Simulation summary

Compound	Space group	System	Theory	Result
La2NiAl4Ge2	I4/mmm	(101) surface, 8.3 Å film	GGA-PBEsol	density of states within about 0.2 eV of the Fermi energy 0.520 states/eV per atom
Al2SeSTe	Cc	-	r²SCAN	D_calc 3.567 g/cm3; avg. NN distance rNN 2.371 Å; length of lattice vector a 10.22 Å; b 10.17 Å; c-axis lattice parameter 7.194 Å; β (conventional cell) 133.2 degrees